{"compound": "dangling bond of Si3≡Si• type near the Si(001)/Al2O3 interface", "system": "0.5 Å into the Si from interface 2, the lower (001) face of Si against Al2O3, total charge 0, reaction: Si-H → H in one of that atom's back bonds", "method": "HISS", "remark": "one path at one site in one model; the same calculation in HSE06 missed its lab check", "forward reaction barrier [eV]": 1.84, "activation energy of the reverse reaction [eV]": 0.33, "reaction energy ΔEr (EFS − EIS) [eV]": 1.51}
{"compound": "near-interface Ga dangling bond with three As back-bonds at Al2O3/In0.5Ga0.5As(110)", "system": "1.2 Å into the In0.5Ga0.5As from interface 1, the upper (110) face of In0.5Ga0.5As against Al2O3, total charge 0, reaction: Ga• + H2 → Ga-H + H", "method": "LC-ωPBE", "remark": "one path at one site in one model; the released atom ends up bonded, not free; not checked against measurements", "forward reaction barrier [eV]": 1.17}
{"compound": "C₃≡Si• centre near the nitrided SiO2/4H-SiC interfaces on the polar faces", "system": "0.7 Å into the 4H-SiC from interface 1, the Si face, (0001), of 4H-SiC against nitrided SiO2, total charge 0, reaction: Si-F + H2O → Si-OH + HF", "method": "r2SCAN+rVV10", "remark": "one path at one site in one model; an end point may not be fully relaxed; the path dips below its start; not checked against measurements", "forward reaction barrier [eV]": 1.24, "reaction energy ΔEr (EFS − EIS) [eV]": -0.24}
{"compound": "unbroken Zr-O bond near the interface of monoclinic ZrO2(001) on top of amorphous SiO2", "system": "0.3 Å into the monoclinic ZrO2 from interface 1, total charge 0, reaction: Zr-O + H2 → Zr-H + H-O", "method": "r2SCAN+rVV10", "remark": "one path at one site in one model; not checked against measurements", "forward reaction barrier [eV]": 1.67, "activation energy of the reverse reaction [eV]": 0.51, "reaction energy ΔEr (EFS − EIS) [eV]": 1.16}
{"compound": "near-interfacial oxygen vacancy in the Al2O3/Al0.25Ga0.75N(0001) system", "system": "4.8 Å into the amorphous Al2O3 from interface 1, the Ga face, (0001), of Al0.25Ga0.75N against Al2O3, total charge +2, reaction: H in the O vacancy + H on a nearby anion → the vacancy + H2", "method": "r2SCAN", "remark": "one path at one site in one model; not checked against measurements", "forward reaction barrier [eV]": 1.04, "activation energy of the reverse reaction [eV]": 0.25, "reaction energy ΔEr (EFS − EIS) [eV]": 0.79}
{"compound": "intact Si–O bond close to the interface of SiO2 on Si0.75Ge0.25(001) strained to the Si lattice", "system": "0.8 Å into the amorphous SiO2 from interface 1, total charge 0, reaction: Si-O + HF → Si-F + H-O", "method": "r2SCAN", "remark": "one path at one site in one model; not checked against measurements", "forward reaction barrier [eV]": 1.71, "activation energy of the reverse reaction [eV]": 0.38, "reaction energy ΔEr (EFS − EIS) [eV]": 1.33}
{"compound": "dangling bond of Si3≡Si• type near the Si(001)/HfO2 interface", "system": "0.7 Å into the Si from interface 2, the lower (001) face of Si against HfO2, total charge 0, reaction: Si• + HF → Si-F + H", "method": "HSE06", "remark": "one path at one site in one model; the released atom ends up bonded, not free; more than one step, with one saddle converged; the reactants have a lower arrangement; a carrier stays in the bands, so the reacting atoms have another charge; not checked against measurements", "forward reaction barrier [eV]": 0.23}
{"compound": "O vacancy near the SiO2/Si(001) interface (model 3)", "system": "0.9 Å into the Si from interface 1, total charge 0, reaction: Si-Si + H2O → Si-OH + H-Si", "method": "HSE06", "remark": "one path at one site in one model; the bonds that change differ from those named; the reactants have a lower arrangement; not checked against measurements", "forward reaction barrier [eV]": 0.32, "reaction energy ΔEr (EFS − EIS) [eV]": -1.09}